- BaVO3Cl (Pnma), N substituting for O (2-fold site), 1 in 24: DFT-PBEsol energy of substitution 5.0 eV